Simulation summary

| Crystal | Space group | Case | Method | Shortest In-P distance (among the unstrained crystal's neighbours, at the highest stress) [Å] | Longest In-P distance (among the unstrained crystal's neighbours, at the highest stress) [Å] |
|---|---|---|---|---|---|
| cubic indium(III) phosphide | F-43m, No. 216 | under hydrostatic tension | r2SCAN | 2.92 | 2.92 |